Calculated properties

We ran r2SCAN+rVV10 on BiB2Se6 in P2/c and found that its computed VBM–CBM gap is 1.3 eV.
We ran r2SCAN+rVV10 on Li<sub>4</sub>Tl<sub>2</sub>BiSb (lithium thallium bismuth antimonide) in P6<sub>3</sub>/mmc and found that its computed VBM–CBM gap is 0.0 eV.